Formula	System	Theory	Remark	Net spin on all the B atoms [electrons]	Net spin on all the C atoms [electrons]	Net spin on all the N atoms [electrons]
hexagonal BN	V_B-C_B pair, charge 0, S = 1, close to Cs site symmetry, experimental lattice parameters	PBEsol on HSE06 geometries	not fully relaxed	0.06	0.00	1.94